First-principles data

We ran r2SCAN+rVV10 on a Mo atom (in Cl3MoO; bonded to O and 3 Cl, and to 2 Cu of the surface) of the adsorbed product of the step MoOCl4 → MoOCl3* + Cl* on bare (111)-oriented copper surface (adsorbate coverage of 1.14 per nm²) (remark: may be in another magnetic state; the product may have lower forms) and found that its Mo-O bond distance is 1.66 angstrom, its Mo-Cl bond length (min) is 2.42 angstrom, its distance from Mo to its farthest bonded Cl neighbor is 2.50 angstrom, its min. Mo-Cu bond length (to surface) is 2.46 angstrom, its longest Mo–Cu(surf) bond length is 3.08 angstrom and its vertical offset Δz from the highest non-H atom of the pre-adsorption surface is 2.3 angstrom.
When wurtzite AlN co-doped with Ca (33.3% of cation sites) and Ta (16.7% of cation sites) (0 GPa, Al24Ca16Ta8N48 quasirandom supercell, single configuration) is calculated with LDA (remark: the same calculation in r2SCAN+rVV10 missed its lab check), the basal-plane high-frequency permittivity ε_∞,11, 3 ∥ c is 5.88 and the optical dielectric constant along the c-axis is 6.20.
When the reaction Si-H* + SiHCl3 → Si-Cl* + SiH2Cl2 on Si0.5Ge0.5(100)-(2×1), with one H on each dimer atom (1.22 nm² cell) is calculated with r2SCAN+rVV10 (remark: one random arrangement of the alloy), the d_TS(Si–Cl) of the bond formed in the reaction is 2.41 angstrom, the d_TS(Si–H) of the bond formed in the reaction is 1.60 angstrom, the Si–H separation at the saddle point for the bond that breaks is 1.79 angstrom and the lower bound on the magnitude of the imaginary vibrational frequency at the transition state is 131 cm-1.
We ran PBE0-D3(BJ)//ωB97X-D3(BJ) on the gas-phase dissociation Ru(C6H6)(chd) → Ru(C6H6) + chd (chd: 1,3-cyclohexadiene) (remark: not checked against measurements) and found that its 0 K bond dissociation energy is 3.51 eV.
When La3Ni3Zn in No. 63 (r2SCAN-optimized geometry with lattice parameters a < b < c) is calculated with r2SCAN + SOC, the ballistic conductance per unit area across the (001) plane is 0.323 ×10¹⁵ S/m², the ballistic conductance per unit area across the (100) plane is 0.431 ×10¹⁵ S/m², the ballistic conductance per unit area across the (010) plane is 0.284 ×10¹⁵ S/m², the ballistic conductance per unit area across the (110) plane is 0.414 ×10¹⁵ S/m², the ballistic conductance per unit area across the (101) plane is 0.428 ×10¹⁵ S/m² and the ballistic conductance per unit area across the (011) plane is 0.317 ×10¹⁵ S/m².
When the reaction O-H* + BCl3 → O-BCl2* + HCl (first ligand exchange) on α-cristobalite SiO2(101) with 4.9 single Si-OH groups per nm² (1.63 nm² surface cell) is calculated with ωB97M-V//r2SCAN+rVV10 (remark: r2SCAN+rVV10 missed its lab check on barriers; a lower path may exist; other bonds change too), the E_TS − E(separated reactants) is -0.33 eV and the reverse reaction barrier relative to the adsorbed product state is 0.72 eV.
We ran HSE06 on r2SCAN+rVV10 geometries on wurtzite GaN in which Be replaces 6.25% of the cations and 2.08% of the N sites are left vacant for charge compensation (cell relaxed to zero stress, single Ga45Be3N47 SQS, all units switched together via the layered hexagonal phase) and found that its calculated energy band gap (at the transition state) is 1.56 eV.
When a Li_i center in diamond cubic elemental silicon in No. 227 (T_d configuration in charge state +1) is calculated with r2SCAN, the average Li–Si bond length (4 bonds of the defect Li, 64-site supercell, single k-point) is 2.439 angstrom and the net spin magnetic moment is 0 μ_B.
We ran LC-ωPBE-D3(BJ)/SMD//B3LYP-D4 with no outer waters on [Si(C6H5O2)(OH)3](aq) + C6H6O2(aq) = [Si(C6H5O2)2(OH)2](aq) + H2O (ligand, in any protonation state: catecholate) (remark: not checked against measurements, and ωB97M-V/SMD's mean absolute error on binding constants is 8.1 log units) and found that its logarithmic equilibrium constant log K at 25 °C is -1.6.
When Si–Si bond oxidation by H2O2 in water (SiH(GeH3)(SiH3)-SiH3 cluster model of SiGe) (stepwise oxidation mechanism, 3 additional explicit waters, etchant concentration 1 mol/L) is calculated with PBE0-D3(BJ)/SMD//B3LYP-D4 (remark: this method missed its lab check; the change with temperature is unreliable), the log10 of the reaction rate per bond in 1/s from the Eyring equation at 80 °C with 1 M etchant is -6.6.
When the gas-phase dissociative ionization e⁻ + SiCl2(NMe2)2 → SiCl(NMe2)2⁺ + Cl + 2 e⁻ is calculated with r2SCAN-D4//ωB97X-D3(BJ) (remark: not checked against measurements), the E_th (thermochemical, 0 K) is 10.67 eV.
When the dissociation of TiI4⁻ into TiI3⁻ and I in the gas phase is calculated with ωB97M-V//ωB97X-D3(BJ) (remark: not checked against measurements; unsure, as CCSD(T) disagrees), the E_diss at 0 K is 2.72 eV.
We ran HSE06 on interstitial O in amorphous In-Ga-Zn-O with an In:Ga:Zn atomic ratio of 2:3:1 (at a site where it rests at charge 0 as a peroxide ion, with O bonded to In at 2.13 Å, In at 2.19 Å, and O bonded to Ga at 2.00 Å, Zn at 2.01 Å, Fermi level at the conduction band minimum, against ½O2) (remark: a learned potential made the glass; not checked against measurements, and a related check on crystals missed; one site in one model) and found that its defect formation energy, q = 0 is 1.00 eV and its defect formation energy, q = -2 is -0.68 eV.
We ran PBE0-D3(BJ)//ωB97X-D3(BJ) on the gas-phase dissociative electron attachment e⁻ + Ni(CO)3 → Ni(CO)2⁻ + CO (remark: not checked against measurements; the double hybrid and the other functionals disagree) and found that its E_th (thermochemical, 0 K) is 0.78 eV.
When the Sc–Cr pair (neutral atoms, isolated) (lowest potential curve found, separated-atom asymptote set to zero) is calculated with scalar-relativistic MP2 (remark: not checked against measurements; less sure, as one determinant describes the pair poorly; far from CCSD(T), as second order isn't enough), the pair interaction energy at an interatomic distance of 1.5 Å is 1.591 eV.
We ran r2SCAN on the bound C–vacancy pair, with the vacancy on the Si site, in titanium disilicide (TiSi2) in No. 70 (carbon with 3 Si and 1 Ti in its coordination shell) (remark: not checked against measurements) and found that its ZPE-uncorrected E_bind(C_i–vacancy) with attraction taken as positive is 1.49 eV and its vacancy trapping energy of interstitial carbon with zero-point correction (positive when trapping is favorable) is 1.49 eV.